First-principles data

- sapphire (Al2O3), Cu interstitial, charge +1, no free-carrier scattering, averaged over directions: r²SCAN + T-matrix and Boltzmann transport (remark: this method missed its lab check on dopants that give free carriers; the defect's scattering is probably a little low; rough, as an atom is too loosely held to be harmonic) defect density threshold for 10% suppression of κph at T = 300 K 2.9e+19 cm⁻³, defect density threshold for 50% suppression of κph at T = 300 K 4.5e+20 cm⁻³
- beta-Si3N4 (space group P63/m), Na on Si's site, charge -3, no free-carrier scattering, averaged over directions: HSE06 (partly with r²SCAN force constants) + T-matrix and Boltzmann transport (remark: the same calculation in r2SCAN missed its lab check on dopants that give free carriers; the defect's scattering is probably a little low; this method makes the pure crystal's conductivity far too high; a defect's relative effect may be much too large) defect density threshold for 10% suppression of κph at T = 300 K 2.4e+18 cm⁻³, defect density threshold for 50% suppression of κph at T = 300 K 3.3e+19 cm⁻³
- cubic GaP, Y dopant on a Ga site, neutral: HSE06 (partly with r²SCAN force constants) + T-matrix and Boltzmann transport (remark: the same calculation in r2SCAN missed its lab check; from a small supercell, whose images affect the defect strongly) defect density threshold for 10% suppression of κph at T = 300 K 6.2e+17 cm⁻³, defect density threshold for 50% suppression of κph at T = 300 K 2e+19 cm⁻³
- beta-Ga2O3, Cl dopant on an O site, threefold (two octahedral Ga neighbors) O site, charge +1, no free-carrier scattering, averaged over directions: HSE06 (partly with r²SCAN force constants) + T-matrix and Boltzmann transport (remark: the same calculation in r2SCAN missed its lab check on dopants that give free carriers; the defect's scattering is probably a little low) defect density threshold for 10% suppression of κph at T = 300 K 1.1e+20 cm⁻³